Calculated properties

compound  case  functional  remark  lowest of the three principal elastic dipole components, charge +3, Fermi level pinned to the VBM (positive = lattice dilation) [eV]  intermediate principal value of the elastic dipole tensor (positive = expansive) for charge state +3, Fermi level at the VBM [eV]  largest principal value of the elastic dipole tensor in charge state +3 with the Fermi level at the VBM (positive for lattice expansion) [eV]
ferroelectric orthorhombic HfO2  complex of O-site N and Hf-site Mg (N_{O}–Mg_{Hf}), in its lowest form at each charge  DD-r2SCAN  not checked against measurements  3.2  6.7  19.0